SrLa2O4 (strontium lanthanum oxide) in Fd-3m was studied in r²SCAN, where its energy of formation equals -3.4 eV/atom. Within HSE, CaGa2O4 (calcium gallium oxide) in Pna2_1 is found to have an energy of formation of -2.3 eV/atom.